{"formula": "Sr7Cu8PdO16 (strontium copper palladium oxide)", "sg": "C2/m, #12", "xc": "HSE06 hybrid DFT", "remark": "the magnetic order is undecided", "maximum atomic magnetic moment μ_max [Bohr magnetons]": 1.32, "volume magnetization μ0M [T]": 0.06, "E(lowest non-FM order) − E(FM) [meV per magnetic atom]": -162}
{"formula": "Ca3BN3", "sg": "P4/mmm, #123", "xc": "r2SCAN, of the electrons alone, at long wavelengths", "index of refraction (n)": 2.211, "birefringence": 0.364}
{"formula": "RhPdB (rhodium palladium boride)", "sg": "P21/m, #11", "xc": "r2SCAN+rVV10", "ΔEf [eV atom⁻¹]": -0.33}
{"formula": "Co3Al3Si4 (cobalt aluminum silicide)", "sg": "Im-3m, #229", "xc": "GGA-PBEsol", "net magnetization [μ_B/atom]": 0.00}